First-principles data

According to DFT (r2SCAN), Li_i at the (0001) single Shockley SF (3,1) in CSi (space group P63mc) (4H, Zhdanov sequence towards the Si face, q = +1) has a Bader charge of Li at the lowest-energy site near the middle of the fault of 0.81 e and a nearest-neighbor distance of Li on the lowest site near the fault's middle of 1.888 angstrom.